Calculations on S_C–H complex near the SiO2/4H-SiC(11-20) interface (interface 1, 2.2 Å inside the 4H-SiC) with DFT-HSE06 (remark: one site in one model; shallow levels aren't counted; includes a wider rearrangement of the stack) yield a thermodynamically stable charge state with EF at the 4H-SiC valence band maximum of 2 e and a q(EF = EC), 4H-SiC of -1 e.